Calculated properties

We ran r2SCAN on Sr3Nb4O12 (Im-3) and found that its calculated bandgap is 0.00 eV. When a statistically disordered mixed crystal of Lu0.125Y0.875VO3 (Pnma, orthorhombic) is calculated with HSE06, the calculated bandgap is 2.41 eV. When a statistically disordered mixed crystal of Hf0.1Ti0.9S3 (P21/m, monoclinic) is calculated with HSE06, the calculated bandgap is 1.15 eV. We ran HSE06 on a random alloy of Al0.754Ga0.246P (F-43m) and found that its calculated bandgap is 2.28 eV. We ran r2SCAN+rVV10 on rhombohedral SiPF (R3m, rhombohedral) and found that its calculated bandgap is 2.82 eV. We ran r2SCAN on hexagonal NiNb4S8 (P63/mmc, hexagonal) and found that its calculated bandgap is 0.00 eV. We ran r2SCAN on joegoldsteinite (manganese thiochromite) and found that its calculated bandgap is 1.45 eV. When Sc4RuCu2Ga (R-3m) is calculated with r2SCAN, the calculated bandgap is 0.00 eV.